Task: estimate the DFT (r2SCAN) result for LuPa2Sc2Pt5 (P21/m).
Answer: atomic volume 20.5 A^3/atom

Q: What does r²SCAN+U give for UVF<sub>6</sub> (Fm-3m, No. 225)?
A: The atomic volume is 19.2 A^3/atom.